Relaxed structures from a DFT study of the reaction (CH3)3CNH2* → (CH3)3CNH* + H* on Mo(110) precovered with 5.3 Br per nm²

They can include metastable forms and reference structures, such as a clean host or a free molecule. Learned potentials proposed many of the starting structures, and made any amorphous part.

A slab (Br6Mo64), relaxed in rev-vdW-DF2 with the first 32 atoms held:
70
Lattice="10.9074 0 0 -3.6358 10.2836 0 0 0 25" pbc="T T F"
Mo 0 0 6
Mo 2.727 0 6
Mo 5.454 0 6
Mo 8.181 0 6
Mo -0.909 2.571 6
Mo 1.818 2.571 6
Mo 4.545 2.571 6
Mo 7.272 2.571 6
Mo -1.818 5.142 6
Mo 0.909 5.142 6
Mo 3.636 5.142 6
Mo 6.363 5.142 6
Mo -2.727 7.713 6
Mo 0 7.713 6
Mo 2.727 7.713 6
Mo 5.454 7.713 6
Mo 0.909 1.285 8.226
Mo 3.636 1.285 8.226
Mo 6.363 1.285 8.226
Mo 9.089 1.285 8.226
Mo 0 3.856 8.226
Mo 2.727 3.856 8.226
Mo 5.454 3.856 8.226
Mo 8.181 3.856 8.226
Mo -0.909 6.427 8.226
Mo 1.818 6.427 8.226
Mo 4.545 6.427 8.226
Mo 7.272 6.427 8.226
Mo -1.818 8.998 8.226
Mo 0.909 8.998 8.226
Mo 3.636 8.998 8.226
Mo 6.363 8.998 8.226
Mo -0.892 2.557 10.434
Mo 4.537 2.585 10.444
Mo 6.354 5.128 10.425
Mo 3.628 5.173 10.446
Mo 2.748 7.707 10.447
Mo 2.73 0.009 10.502
Mo 5.456 0.009 10.489
Mo 8.184 0.008 10.466
Mo 1.82 2.567 10.466
Mo 7.28 2.564 10.475
Mo 0.902 5.14 10.466
Mo 9.085 5.128 10.469
Mo 0.001 7.71 10.471
Mo 5.45 7.717 10.476
Mo 8.167 7.709 10.452
Mo -3.632 10.274 10.458
Mo 0.822 1.37 12.616
Mo 6.257 1.369 12.62
Mo 2.76 3.818 12.551
Mo 5.455 3.845 12.6
Mo 8.167 3.871 12.561
Mo 4.606 6.372 12.571
Mo 7.298 6.416 12.649
Mo -0.951 6.455 12.583
Mo 0.973 8.922 12.555
Mo 6.359 9.028 12.59
Mo 9.137 1.251 12.651
Mo -0.025 3.898 12.656
Mo 1.81 6.413 12.725
Mo -1.81 8.987 12.718
Mo 3.659 9.008 12.716
Mo 3.651 1.258 12.779
Br 7.583 0.618 14.749
Br 2.133 2.445 14.739
Br 0.125 5.588 14.795
Br 3.473 7.199 14.756
Br 7.424 8.037 14.776
Br -0.104 9.628 14.781
